Zn6SiGe2O12 (No. 1) was studied in rigid-ion Morse (force field), where its Voigt–Reuss–Hill shear modulus equals 33.61 GPa, its Hill-averaged Young's modulus equals 92.73 GPa, its highest zone-center phonon frequency of the computed cell equals 896.5 1/cm, its energy relative to the composition-weighted average of Zn2SiO4 and Zn2GeO4 in their R-3 forms equals 3.250 meV/atom, its Poisson's ratio from the Hill-averaged bulk and shear moduli equals 0.380 and its longitudinal sound velocity v_l (polycrystalline) equals 6.118 km s⁻¹.

Neutral interstitial La in TlLa3C (No. 221) (35-atom cell, from the pure elements) was studied in DFT (r2SCAN), where its E_form equals 1.76 eV.

A neutral vacancy on the C sublattice in Hf2CSn (No. 166) (28-atom cell, from the pure elements) was studied in r²SCAN+SOC (remark: doubtful: it includes the strain energy of another functional's geometry), where its E_form equals 3.30 eV.

Within r²SCAN+rVV10, a Cl atom occupying a S lattice site in WSeS (No. 187) (1 in 8) is found to have a substitution energy E_sub of 1.56 eV.

Cl substituting for S in BaCoSO (P21/m) (1 in 8) was studied in DFT (r2SCAN), where its total spin magnetic moment of the cell equals 1 Bohr magnetons and its maximum atom-resolved spin moment equals 2.276 Bohr magnetons.

Cs substituting for K (12-fold site) in K8Na3Tl13 (R-3m) (1 in 8) was studied in PET-OMat-S (machine-learned potential), where its substitution energy E_sub equals 0.20 eV.

Within optB88-vdW, Cd substituting for Al in InGa2AlP4 (I-4) (1 in 4) (remark: doubtful: it includes the strain energy of another functional's geometry) is found to have a substitution energy E_sub of 2.01 eV.

A neutral vacancy on the Co sublattice (next to 9 Co and 5 Fe) in Co3Fe (No. 129) (32-atom cell, Fe-rich) was studied in DFT (PBEsol), where its E_form equals 1.58 eV.

Within vdW-DF-C09, an Au atom occupying a Si lattice site in SiC2N4 (No. 224) (1 in 8) is found to have a total spin magnetic moment of the cell of 3 Bohr magnetons and a maximum atom-resolved spin moment of 0.715 Bohr magnetons.

The (100) surface of LaVO4 (P4/nbm) (8.6 Å film) was studied in hybrid DFT (HSE06), where its ionization energy equals 7.98 eV.

Within r²SCAN+D3(BJ)-ATM, the (100) surface of In4GaAs5 (I-4m2) (8.5 Å film) is found to have an ionization energy of 5.12 eV.

Within v2-sregTM, the (100) face of Sn2Sc2Mg (No. 127) (3.7 Å film) is found to have a work function of 3.88 eV.